The (11-20) surface of CdHgZn3Te5 (R3m) (4.4 Å film) was studied in BEEF-vdW, where its IP equals 5.55 eV.
Re substituting for Si in BaSi2 (P4332) (1 in 16) was studied in SevenNet-0+D3(BJ) (machine-learned potential), where its ΔE_sub equals 1.44 eV.
Mo substituting for Cr in Sc2CrIr5B2 (P4/mbm) (1 in 4) was studied in N12, where its DOS near EF (about ±0.4 eV) equals 0.513 states/eV per atom, its electron spin polarization in an energy window around EF equals 37.25 %, its net spin magnetic moment per cell equals 8.869 Bohr magnetons and its largest local spin magnetic moment μ_spin equals 2.590 Bohr magnetons.
P replacing C (P_C) (site 2 of 2) in Si₇C (Cm, no. 8) (1-in-4 replacement) was studied in DFT-LDA, where its DOS near EF (about ±0.4 eV) equals 0.119 states/eV per atom.
Within r²SCAN, a neutral Zr vacancy (V_Zr) (site 1 of 3) in Zr-Ta-Zn compound Zr₅TaZn₄ (P4/mmm, no. 123) (40-site supercell, all Δμ = 0 relative to the elemental phases) is found to have a formation energy of 2.32 eV.
Within rVV10, NbMoSe₃Te (Pmn2₁, no. 31) (remark: without LO-TO splitting) is found to have a highest Γ-point phonon frequency of 287 cm⁻¹.
Within r2SCAN+SOC, Cl substituting for S (site 1 of 2) in Y8CP3S4 (R-3m) (1 in 8) is found to have a DOS near EF (about ±0.4 eV) of 0.293 states/eV per atom.
Within HSE, a neutral Zn vacancy (site 3 of 3) in Mg2HgZn3S6 (Cm) (36-atom cell) is found to have a mean radial displacement of the defect's first coordination shell (positive outward) of -0.231 Å and a maximum host-atom displacement of 1.057 Å.
Sc replacing Ca (Sc_Ca) in Ca-Zn-Al compound Ca₂Zn₇Al (P4̄m2, no. 115) (1-in-8 replacement) was studied in r2SCAN+SOC, where its DOS near EF (about ±0.4 eV) equals 0.415 states/eV per atom.
B replacing N (B_N) (next to 3 Ti and 3 Zr) in ordered Zr₀.₅Ti₀.₅VN₂ (R3̄m, no. 166) (x_B = 12.5%) was studied in r²SCAN, where its cell length a equals 3.054 Å, its lattice constant c equals 59.06 Å, its average nearest-neighbor distance at the 6-coordinate dopant site equals 2.257 Å and its relative change in volume per atom equals 2.764 %.
Nb₂CN (Imm2, no. 44) was studied in PBEsol+DMFT, where its maximum dynamically screened moment of a d shell in the paramagnetic state equals 0.099 Bohr magnetons, its max. instantaneous d moment equals 1.625 Bohr magnetons and its mass enhancement factor equals 1.088.
Within MS2, As substituting for P (6-fold site) in MgFe6P4 (P-6m2) (1 in 12) (remark: doubtful: it includes the strain energy of another functional's geometry) is found to have a ΔE_sub of 0.78 eV.
Within GGA-PBEsol, Zn substituting for Si in TaMn2Si (Fm-3m) (1 in 8) is found to have a ΔE_sub of 1.90 eV.
Within PET-OMat-S (machine-learned potential), MnPt2Sn4 (R-3m) is found to have a frequency of the lowest Γ-point optical mode (negative values denote imaginary frequencies) of 47.00 cm⁻¹.
Within r²SCAN, the (100) face of Sr₂ScO₃Cl (P4/nmm, no. 129) (film thickness 4.1 Å) is found to have a computed direct gap Eg,dir of 4.107 eV.
Within HSE, a neutral Mg-on-Ir antisite (Mg_Ir) (4-fold site) in magnesium iridium aluminum boride Mg₂Ir₅AlB₂ (P4/mbm, no. 127) (40 atoms per supercell) is found to have a DOS near EF (about ±0.4 eV) of 0.179 states/eV per atom.
Within HSE, the (100) surface of LaPdAuSn2 (P4/nmm) (9.2 Å film) is found to have a DOS near EF (about ±0.2 eV) of 0.459 states/eV per atom.
Within HSE, the (100) face of Ca-Pt-Ga-Sn compound CaPt₂GaSn (P4/nmm, no. 129) (film thickness 8.5 Å) is found to have a DOS near EF (about ±0.2 eV) of 0.444 states/eV per atom.
Bi substituting for Nb in NbB2 (P-3m1) (1 in 18) was studied in HSE, where its ΔE_sub equals 8.91 eV.
Within GGA-PBEsol, ordered Ta₀.₅Nb₀.₅WCo₆ (P3m1, no. 156) is found to have a DOS near EF (about ±0.4 eV) of 0.909 states/eV per atom.
Within HSE06+D3, W3S5Te (Cm) is found to have a mean nearest-neighbour (NN) distance of sulfur for a coordination number of 3 of 2.394 Å.
Within HSE, a (010) surface slab of yttrium palladium sulfide Y₇Pd₂S₂ (~15 Å thick, indexed on the ordered crystal's axes) is found to have a DOS near EF (about ±0.2 eV) of 0.779 states/eV per atom.
Within WC, TaNb₂Si₄Ge₂ (P1, no. 1) is found to have a formation energy of -0.51 eV/atom.
Within MACE-MPA-0 (machine-learned potential), Hf₃Zr₂ScCoBi₂ (Ama2, no. 40) is found to have a formation energy of -0.33 eV/atom.